First-principles data

When free holes in Ga5As2PS3 (Pmm2) is calculated with r2SCAN with spin–orbit coupling, the Seebeck coefficient at 900 K (doping 1e+18 per cm³) is 676 μV/K, the Seebeck coefficient at 900 K (doping 1e+19 per cm³) is 478 μV/K, the Seebeck coefficient at 900 K (doping 1e+20 per cm³) is 284 μV/K and the Seebeck coefficient at 900 K (doping 1e+21 per cm³) is 110 μV/K.
We ran HSE06 with spin–orbit coupling on holes in orthorhombic NaTaO3 (Pnma) and found that its Seebeck coefficient at 600 K (doping 1e+18 per cm³) is 878 μV/K, its Seebeck coefficient at 600 K (doping 1e+19 per cm³) is 680 μV/K, its Seebeck coefficient at 600 K (doping 1e+20 per cm³) is 482 μV/K and its Seebeck coefficient at 600 K (doping 1e+21 per cm³) is 284 μV/K.
When TlVO3 (Pbcm) is calculated with r²SCAN, the mean on site force constant (Tl) is 27 N/m, the mean on site force constant (V) is 763 N/m and the mean on site force constant (O) is 237 N/m.
When BaGeS2 (P2_1/c) (absolute temperature 600 K) is calculated with r2SCAN+rVV10, the frequency below which heat is carried (50%) is 43 cm-1 and the frequency below which heat is carried (90%) is 138 cm-1.
We ran r²SCAN on RuBe2 (P63/mmc) and found that its rms displacement along one axis at 0 K (Ru) is 0.032 Å and its rms displacement along one axis at 0 K (Be) is 0.063 Å.
When Gd2HfO5 (Cmcm) (at 300 K) is calculated with r²SCAN, the lattice thermal conductivity within one 100 nm grain (a) is 6.6 W/(m K), the lattice thermal conductivity within one 100 nm grain (b) is 3.8 W/(m K) and the lattice thermal conductivity within one 100 nm grain (c) is 6.7 W/(m K).
When ordered InSb0.5P0.5 (I-42d) (absolute temperature 600 K) is calculated with r2SCAN+rVV10, the frequency below which heat is carried in 100 nm grains (50%) is 45 cm-1 and the frequency below which heat is carried in 100 nm grains (90%) is 115 cm-1.
We ran r2SCAN and r2SCAN+rVV10 on In5P3S3 (Pmm2) (remark: signs depend on the cell's orientation) and found that its ions' part of the Pockels coefficient (r51) is -1.82 pm/V, its ions' part of the Pockels coefficient (r13) is 0.23 pm/V, its ions' part of the Pockels coefficient (r23) is -0.31 pm/V, its ions' part of the Pockels coefficient (r42) is -0.32 pm/V and its ions' part of the Pockels coefficient (r33) is 0.08 pm/V.
When Sr2CaIrO6 (P21/c) is calculated with r²SCAN, the mean on site force constant (Sr) is 97 N/m, the mean on site force constant (Ca) is 173 N/m, the mean on site force constant (Ir) is 742 N/m and the mean on site force constant (O) is 184 N/m.
When Na3Li3Sc2F12 (Ia-3d) is calculated with r²SCAN, the isochoric specific heat at 298 K is 1.02 J/(g K).
We ran r2SCAN with spin–orbit coupling on Sr2AuN (Cmcm) (remark: The undoped crystal's own electrons and holes change the coefficient by 10 μV/K or more up to 10²⁰ per cm³ at 300 K, up to 10²⁰ at 600 K and up to 10²¹ at 900 K, and the second set's often at heavier doping and lower temperature too. Those values, of which some even have their sign reversed, hang on the gap, and on giving electrons and holes the same relaxation time. r2SCAN can close a real gap. HSE06 gives these bands a gap of 0.05 eV) and found that its undoped conductivity over relaxation time (300 K) is 5.5 ×10¹⁸ per Ω m s, its undoped conductivity over relaxation time (600 K) is 15 ×10¹⁸ per Ω m s and its undoped conductivity over relaxation time (900 K) is 23 ×10¹⁸ per Ω m s.
We ran r²SCAN on Ti(SeO3)2 (P21/c) (at 300 K) and found that its cubic forces at classical thermal displacements percent of harmonic is 15, its four phonon percent of heat carrying phonons scattering is 31 and its tunnelling percent of conductivity is 37.